compound & method & total energy change from the initial state [eV] \\
\hline
Si: silicon with 1 B, 1 P and 1 H added, and 1 Si removed, in charge state +1, structure 191a16 & r²SCAN & -1.73 \\